Simulation summary

crystal, system, method, ionization potential [eV]
HfSSe, "freestanding sheet, biaxial in-plane strain ε = -0.5%", DFT-r2SCAN, 6.11